Computed values

HSE06 on r2SCAN geometries run on amorphous indium gallium oxide with an atomic In:Ga ratio of 1:1, O atom (bonded to 3 In and 1 Ga; 2.67 Å from the defect) at an O vacancy (charge 0; the missing O was bonded to 1 In and 3 Ga; nearest metals In at 1.5 Å, Ga at 1.6 Å, Ga at 2.7 Å, Ga at 2.7 Å and Ga at 3.1 Å) (remark: such values missed their lab check; a learned potential made the glass; includes a lasting rearrangement of the glass) finished: electric quadrupole coupling constant C_Q of the O-17 nucleus = -1.72 MHz
r2SCAN+rVV10 run on clean RuAl(110) slab, C atom (bonded to 3 H and C) of intact adsorbed acetic acid, surface concentration Γ = 1.00 nm⁻² finished: d_min(C–H) = 1.09 Å, max. C-H bond distance = 1.10 Å, d(C–C) = 1.50 Å, z − z(top heavy atom of the adsorbate-free surface) = 3.2 Å
rev-vdW-DF2 run on CH₃CC* dissociation into CH₃C* and C* on the Al-terminated γ-TiAl(110) surface (remark: not checked against measurements) finished: energy change of the surface reaction, each species adsorbed on its own = 0.10 eV
B3LYP-D4/C-PCM with 12 explicit outer waters run on [ZnI(H₂O)₅]⁺(aq), geometry: octahedral, multiplicity: 1 finished: ⟨d(Zn–I)⟩ = 2.829 Å, average Zn–OH₂ bond length = 2.160 Å, H-bond count with outer waters (solute as donor) = 10, number of solute–outer water hydrogen bonds with the solute as acceptor = 5
DFT (r2SCAN) run on cation-codoped polar orthorhombic ZrO₂ containing Mg (3.12% of cation sites) and Mo (3.12% of cation sites), at zero stress, single quasirandom Zr₃₀MgMoO₆₄ supercell without domain walls, tensor axes: 1 long axis, 3 along P (P = 0 in fluorite) (remark: not checked against measurements) finished: e33 = -2.05 C/m², e31 = -3.28 C/m², e32 = -2.48 C/m², e15 = -0.46 C/m², e24 = 0.70 C/m²
r2SCAN+rVV10 run on amorphous SiO2 with 4.1 OH per nm², reaction O-H* + Si(nPr)(OMe)3 → O-Si(nPr)(OMe)2* + MeOH (Si(nPr)(OMe)3 = trimethoxy(propyl)silane), 1.45 nm² cell (remark: one patch of a glass that a learned potential made; the slab has a lower form) finished: d_TS(H–O) of the bond formed in the reaction = 1.08 Å, d_TS(Si–O) of the bond formed in the reaction = 2.09 Å, d_TS(O–H) of the bond cleaved in the reaction = 1.36 Å, d_TS(Si–O) of the bond cleaved in the reaction = 1.78 Å, lower limit of the transition-state imaginary frequency = 345 1/cm, ZPE correction to E_TS (reference: separated reactants) = 0.03 eV
r2SCAN-D4//ωB97X-D3(BJ) run on gaseous BH3(OH2), name: aquatrihydridoboron (remark: not checked against measurements; the ion is at best metastable) finished: VDE (anion optimizes to a loose complex of fragments) = 0.82 eV
ωB97X-D3(BJ) run on gaseous NbO2Br, name: bromodioxoniobium finished: r(Nb-O) (center to ligand) = 1.695 Å, interatomic distance d(Nb-Br) = 2.476 Å, ∠Br–Nb–O = 116 degrees, angle O-Nb-O = 107 degrees
DFT (r2SCAN) run on a-InGaZnO₄ (cooling rate 3 K/ps), Ga atom (bonded to 4 O; 3.52 Å from the defect) at an O vacancy holding two H (charge +2; as one H on metal and a hydroxyl; the missing O was bonded to 2 In and 1 Zn; nearest metals In at 2.1 Å, Zn at 2.1 Å, In at 2.2 Å, Ga at 2.9 Å and Zn at 3.4 Å) (remark: such values missed their lab check; a learned potential made the glass) finished: C_Q (e²qQ/h) of ⁷¹Ga = 19.1 MHz, EFG tensor asymmetry = 0.23
hybrid DFT (HSE06) run on beta-silicon nitride (P6₃/m), gold at an interstitial site (Auᵢ), charge -2, spin 1/2, about Cs symmetry, nucleus: Au with 4 Si at 2.54 to 2.68 Å and 7 N at 2.65 to 2.88 Å, part of the defect, 2.68 Å from the atom with the most spin (remark: transition-metal guests' couplings missed their lab check; this charge is never the stable one) finished: smallest-magnitude principal value of the ¹⁹⁷Au hyperfine tensor = 273 MHz, ¹⁹⁷Au principal hyperfine coupling constant of intermediate magnitude = 275 MHz, ¹⁹⁷Au principal hyperfine coupling constant of largest magnitude = 281 MHz, core-polarization part of the isotropic ¹⁹⁷Au hyperfine coupling = -3.23 MHz
optB88-vdW//rev-vdW-DF2 run on the reaction CH3CH(CH3)NC(CH3)NC(CH2)CH3* → CH3CH(CH3)NC(CH3)N* + CH3CCH2* on Al-terminated θ-CuAl2(001) (remark: not checked against measurements) finished: energy change of the surface reaction, each species adsorbed on its own = -1.11 eV
DD-r2SCAN run on wurtzite aluminum nitride (P6₃mc), antisite nitrogen on the aluminum sublattice (N_Al), overall spin moment 1 μB when the defect charge is +3, 0 μB when it is +2, metastable arrangement when it is +2 finished: ε(+2/+3) − E_v = 1.13 eV, E_c − ε(+2/+3) = 5.52 eV
harmonic transition-state theory on RPBE//rev-vdW-DF2 run on transfer of one N(CH₃)₂ ligand from adsorbed Mo(N(CH₃)₂)2 to the Mo(110) surface (leaving adsorbed Mo(N(CH₃)₂)) finished: log10 of the forward rate constant in s⁻¹ at 200 °C = 2.4, log10 of the forward rate constant in s⁻¹ at 300 °C = 4.3, log10 of the forward rate constant in s⁻¹ at 400 °C = 5.6, log10 of the reverse rate coefficient in s⁻¹ per surface site at 300 °C, for unit coverages of the reacting species = 9.0
r2SCAN+rVV10 run on amorphous SiBCN containing 8 atomic percent hydrogen (modeled as Si₂₈B₂₄N₅₄C₈H₁₀), reaction Si-C + HF → Si-F + H-C of one molecule with one Si-C bond, one 1.82 Å bond picked for low TS energy, with 3 N and 1 C on the attacked Si and 1 B and 2 Si on the leaving C, whose other bonds make 106° and 133° with the reacting bond (remark: the glass is a bond-switching model; other bonds change too; this glass's gap and easiest reactions may be those of defects; the attacked bond doesn't fully break; counted from a lower form of the glass) finished: ZPE(TS) − ZPE(free gas) − ZPE(empty glass) = -0.01 eV, reaction-energy zero-point correction ΔZPE (free gas and pristine glass as reference) = 0.09 eV
HSE06 on r2SCAN+rVV10 geometries run on antipolar orthorhombic (Pbca) HfO2 with Sr on 6.25% of the cation sites and compensating vacancies on 3.12% of the O sites, with the dopants filling adjacent cation planes in turn, normal to the polar phase's b axis, no applied stress or strain, modeled with a Hf₃₀Sr₂O₆₂ cell (remark: not checked against measurements) finished: energy referenced to the polar Pca21 structure = -20.3 meV per formula unit
HSE06 on r2SCAN+rVV10 geometries run on rutile cell of 8 TiO₂ formula units in which germanium replaces 1 of the titanium atoms, coherent (101) epilayer on MoO₂ substrate, SG P1 (remark: not checked against measurements) finished: calculated band gap E_g = 3.7 eV
ωB97M-V/C-PCM//B3LYP-D4 run on cleavage of the Ge–Ge bond in the Ge cluster model GeH₂F-GeH₃ by aqueous OH⁻, 3 additional explicit water molecules, 1 M etchant, associative mechanism (remark: this method missed its lab check) finished: Gibbs free energy of association of the separated reactants into the reactant complex at 25 °C = 44.3 kJ/mol, Gibbs free energy of the first intermediate (adduct) relative to the separated reactants at 25 °C = -14.2 kJ/mol, G_rel of intermediate 2 after bond scission and attachment of a new group to the center (25 °C, reference: separated reactants) = 49.5 kJ/mol, free energy of the H-transfer transition state TS3 relative to the isolated reactants at 25 °C = 63.2 kJ/mol, ΔG_PC relative to isolated reactants (T = 25 °C) = -23.4 kJ/mol
HSE06 on r2SCAN geometries run on amorphous In-Ga-Zn-O (In:Ga:Zn = 3:1:2), O atom (bonded to 2 In and 2 Zn; 2.89 Å from the defect) at interstitial H (charge -1; as H on metal; nearest metals Zn at 1.6 Å, In at 2.1 Å, Zn at 2.6 Å, Zn at 2.7 Å and Zn at 3.1 Å) (remark: such values missed their lab check; a learned potential made the glass; usually not the lowest form at this charge; the sign means little, as η is near 1) finished: electric quadrupole coupling constant C_Q of the O-17 nucleus = 4.01 MHz
transition-state theory on r2SCAN+rVV10 (no better than guessing on published processes) run on TiN(100) (bare) versus OH-terminated a-SiO₂ at 4.1 per nm², initial uptake of dicarbonyl(methylcyclopentadienyl)(nitrosyl)molybdenum after the inhibitor acetylacetone (enol) (100 Pa; a full layer wherever it stays), precursor pressure at the surface 10 Pa (remark: this method missed its lab check on sticking probabilities; first steps on ideal surfaces, not a film's selectivity; one patch of a glass that a learned potential made; the limits are for a further step that takes 1 s or no time; the slab has a lower form; this approach missed its lab check on selectivity; uptake on TiN(100) may be too low) finished: lower bound on log₁₀(r_TiN(100)/r_SiO₂) at 150 °C = -32.9, lower bound on log₁₀(r_TiN(100)/r_SiO₂) at 250 °C = -27.1, lower bound on log₁₀(r_TiN(100)/r_SiO₂) at 350 °C = -23.1, upper bound on log10(r_TiN(100)/r_SiO₂) at 150 °C = -9.3, upper bound on log10(r_TiN(100)/r_SiO₂) at 250 °C = -8.0, upper bound on log10(r_TiN(100)/r_SiO₂) at 350 °C = -7.1
r2SCAN-D4//PBE0-D3(BJ) run on the gas-phase reaction Al(Me-amd)I2 → Al(CH3NC(CH3)NCH2)I2 + H, Me-amd: N,N'-dimethylacetamidinate (remark: not checked against measurements) finished: enthalpy of reaction at 298 K = 348.0 kJ/mol
r2SCAN+rVV10 run on otherwise H-terminated Ge(001)-(2×1), reaction B2H6(g) → BH3* + BH3(g) (dissociative adsorption; one BH3 stays on the Ge atom) at the two atoms of one dimer (bare Ge and bare Si), surface cell area 2.56 nm² (remark: not checked against measurements) finished: adsorption energy before reaction (negative if bound) = -0.30 eV, reaction energy ΔE, separated reactants → separated products = 0.23 eV
DFT-PBEsol run on Σ9 (111)/(-1-15)[1-10] asymmetric tilt grain boundary in bcc W (remark: the same calculation in r2SCAN missed its lab check) finished: grain boundary formation energy = 2.806 J m⁻²
ωB97M-V//ωB97X-D3(BJ) run on gas-phase dissociation W(tBu)F5⁺ (in loosely held pieces) → WF5⁺ + tBu (remark: not checked against measurements) finished: ΔE of dissociation at 0 K = 2.91 eV
HSE06 ΔSCF on r2SCAN+rVV10 geometries run on HfO₂(-111) (monoclinic, hydroxylated, 2.3 terminal OH nm⁻² + 2.3 bridging OH nm⁻²), Br atom (in Br2HHfO; bonded to Hf, and to Hf of the surface; one of 2 alike) of the adsorbed product of the step O-HfBr3* + H2O → O-HfBr2(OH)* + HBr (earlier: HfBr4 binds at O-H and loses Br as HBr), surface concentration Γ = 0.76 nm⁻² (remark: not checked against measurements; the product may have lower forms) finished: Br 3d5/2 core-level shift (CLS) from the line of Br bound to Hf in gas-phase HfBr₄ = -2.25 eV